We ran DFT-PBEsol on Ta substituting for Ti in TiSi2O6 in C222 (1 in 4) (remark: doubtful) and found that its largest spin moment on one atom is 0.237 μB. We ran DFT-PBEsol on the (110) surface of Al2AgCo in P4/mmm (d_slab = 4.0 Å) and found that its surface energy is 1.68 J/m².